Calculated properties

Calculations on Al(iBu)3 adsorbed on α-cristobalite SiO2(101) with 4.9 single silanols per nm² (adsorbed as the whole molecule, 0.61 per square nanometre) with ωB97M-V//r2SCAN+rVV10 (remark: the same calculation in r2SCAN+rVV10 missed its lab check) yield an adsorption energy (negative if bound) of -1.47 eV.